DFT results

Formula, Space group, Case, Method, Work function [eV]
Cu4Sc3Si4, No. 71, (121) surface, PBEsol, 4.33
RhYGe2, No. 71, (105) surface, r2SCAN, 4.12
CoFe2B2, No. 65, (131) surface, r2SCAN, 4.44
T1-Mo5Si3, -, (100) surface, r2SCAN, 4.07
SnLi, No. 227, (331) surface, r²SCAN+rVV10, 3.73
HfNb2Mo, Immm, (112) surface, r2SCAN, 4.48
La2Te, No. 62, (101) surface, r²SCAN+rVV10, 3.10
ScY2S3, No. 164, (10-12) surface, r²SCAN+rVV10, 2.51
Ag5Au4Sn, P-1, (02-1) surface, r2SCAN, 4.68
Ag5Mg, No. 65, (131) surface, r2SCAN, 4.32
Mg5Rh2, P63/mmc, (0001) surface, PBEsol, 3.40
Zr9Hf3O4, No. 155, (10-14) surface, r2SCAN, 3.43
HfY3N4, No. 12, (101) surface, r2SCAN, 1.71
Nb5GaSb2, I4/mcm, (321) surface, r2SCAN, 4.06
IrSnTe, No. 14, (001) surface, r2SCAN, 4.79
Fe7Co, R-3m, (01-18) surface, r2SCAN, 4.89
Ti2Sc2N3, No. 12, (31-1) surface, r2SCAN, 3.05
NaCl-type HgPo, -, (331) surface, r2SCAN, 4.89
Al4Co3, No. 166, (01-12) surface, r2SCAN, 4.53
Mn5Fe2, C2/c, (201) surface, r2SCAN, 4.59
FeMn3Ge2, No. 72, (010) surface, r2SCAN, 4.14
Ta3B2, No. 127, (100) surface, r2SCAN, 4.15
In2CuSm, No. 139, (114) surface, r2SCAN, 3.81
RhNiB, No. 12, "(001) surface, treated as non-magnetic", r2SCAN, 4.60